We ran DFT-PBEsol on a thin film exposing the (100) face of TaGeSb (thickness ≈ 7 Å, indices referred to the ordered cell) and found that its cell parameter a is 3.716 Å, its cell length b is 8.125 Å, its mean nearest-neighbor separation is 2.701 Å and its out-of-plane distance between the outermost atoms is 5.666 Å.
We ran HSE06+D3(BJ) on the point defect Sb_Te (site 1 of 3) in ordered MoS₁.₂₅Te₀.₇₅ (#6) (1/6 substitution) (remark: doubtful: a hybrid seldom loses a moment, so this one has probably kept a false state from its start) and found that its theoretical maximum gap around the Fermi energy is 0.887 eV, its theoretical HOMO-LUMO gap is 0.000 eV, its net spin magnetization integrated over the cell is 0.000 μ_B and its largest single-site spin moment (m_max) is 0.003 μ_B.
When Cu substituting for Sn in SnZrNb2S8 (P3m1) (1 in 4) is calculated with DFT (LDA) (remark: doubtful: it includes the strain energy of another functional's geometry), the substitution energy E_sub is 1.68 eV.
We ran r²SCAN+D3(BJ) on the point defect Fe_Ga (site 1 of 4) in In₄Ga₄SSe₇ (#8) (1/8 substitution) and found that its net spin magnetization integrated over the cell is 4.933 μ_B and its largest single-site spin moment (m_max) is 3.640 μ_B.
When a thin film exposing the (0001) face of Rh₂Co (slab thickness ca. 13 Å, Miller indices {111} in the underlying cubic lattice, Ru substitution at the outermost Rh positions) is calculated with DFT (LDA), the net magnetization is 0.53 μB per atom.
When the point defect Rh_Zn in cubic spinel ZnGa₂O₄ (25% Rh substitution) is calculated with r²SCAN+rVV10, the net spin magnetization integrated over the cell is 3 μ_B and the largest single-site spin moment (m_max) is 2.317 μ_B.
We ran DFT (r2SCAN) on the point defect P_As (site 6 of 6) in InAl₂As₃ (#1) (1/12 substitution) and found that its cell parameter a is 4.101 Å, its cell length b is 7.106 Å, its lattice parameter c is 10.85 Å, its avg. dopant–NN distance (4 neighbors) is 2.488 Å and its ΔV/V (per-atom volumes) is -0.888 %.
When the (010) surface of YSc2PtGa3Ge2 (Amm2) (17.8 Å film) is calculated with SevenNet-0 (machine-learned potential), the surface energy per unit area is 0.94 J/m2.